Simulation summary

At the ωB97M-V//ωB97X-D3(BJ) level, gaseous SeMe (name: methylselenium) shows a Se 4p component of the MO emptied upon vertical ionization of 95 % and a r_rms (ionized orbital, vertical ionization) of 1.5 Å.
According to ωB97M-V//ωB97X-D3(BJ), gaseous SeOCl (name: chlorooxoselenium) has a Se 4p component of the MO emptied upon vertical ionization of 55 %, an O 2p component of the MO emptied upon vertical ionization of 34 %, a Cl 3p component of the MO emptied upon vertical ionization of 10 % and a r_rms (ionized orbital, vertical ionization) of 1.6 Å.
At the ωB97M-V//ωB97X-D3(BJ) level, gaseous H2Se (name: hydrogen selenide) shows a Se 4p component of the MO emptied upon vertical ionization of 100 % and a r_rms (ionized orbital, vertical ionization) of 1.4 Å.
At the ωB97M-V//ωB97X-D3(BJ) level, gaseous SeOF (name: fluorooxoselenium) shows a Se 4p component of the MO emptied upon vertical ionization of 58 %, an O 2p component of the MO emptied upon vertical ionization of 34 %, a F 2p component of the MO emptied upon vertical ionization of 6 % and a r_rms (ionized orbital, vertical ionization) of 1.5 Å.